crystal	space group	system	functional	remark	result	experiment
Na2LiS3	Amm2	-	r2SCAN meta-GGA	-	theoretical direct band gap 1.969 eV	-
B3Al2Sb5	I-4m2	+0.5% biaxial strain in the (001) plane	DFT (PBE)	doubtful: the gap is so narrow that the bands may be crossed or inverted	theoretical bandgap energy 0.08 eV	-
Ir3Ni2Si10	I4/mmm, no. 139	-	AM05	-	density of states within about 0.4 eV of the Fermi energy 0.249 states/eV per atom	-
MoNbSi4	Cmmm, no. 65	-	r2SCAN meta-GGA	-	volume per atom 14.0 Å³ per atom	-
Ge2InSbTe5	P3m1, no. 156	uniaxial [1-100] strain of +0.8%	r²SCAN+rVV10	-	cell parameter a 4.231 Å; lattice parameter c 17.37 Å; density 6.324 g/cm3; mean NN distance 2.900 Å; minimum distance from In to its nearest neighbors 2.894 Å; d_max from In to its first coordination shell 3.115 Å	unstrained Ge2InSbTe5 (trigonal, P-3m1): density 6.4356 g/cm³ (X-ray density from lattice parameters)
LaPSc	I4/mmm, no. 139	-	PET-OMAD-S (machine-learned potential)	-	elastic stiffness constant C44 24.11 GPa; Poisson's ratio from the Hill-averaged bulk and shear moduli 0.269; longitudinal sound velocity v_l (polycrystalline) 4.920 km s⁻¹; polycrystalline transverse sound velocity 2.768 km s⁻¹; Debye temperature from elastic wave velocities 324.6 K	-
O2Sn	P3_221, no. 154	-	DFT (PBEsol)	-	static dielectric constant 8.5	O2Sn (cassiterite, P42/mnm): static permittivity 14 (natural mineral, dielectric-liquid separation method)
Al3GaO6	Cm, no. 8	uniaxial [001] strain of +0.8%	PW91	-	harmonic average of the effective mass of holes over crystal directions 3.382 m_e; energy relative to the unstrained structure 0.514 meV per atom; uniaxial stress (+ tensile, − compressive) 2.051 GPa	-
N3Ti2Zr	P-3m1, no. 164	at 7.5 GPa	r2SCAN meta-GGA	-	density of states within about 0.2 eV of the Fermi energy 0.346 states/eV per atom	-
PbCdTe2	R-3m	+1.2% uniaxial strain along [0001]	r2SCAN meta-GGA	-	volume per atom 31.5 Å³ per atom	-
BaO6SrZr2	Imm2, no. 44	uniaxial [001] strain of +2.4%	rigid-ion Morse (force field)	-	volume per atom 14.7 Å³ per atom	-
CHf4N2	Cmme, no. 67	at 2.5 GPa	r2SCAN meta-GGA	-	theoretical bandgap energy 0.00 eV	-